Computed values

When ordered Hf₀.₅Zr₀.₅O₂ (P2₁/c, No. 14) is calculated with PBE, the E − E(Pc) is 22.85 meV per atom.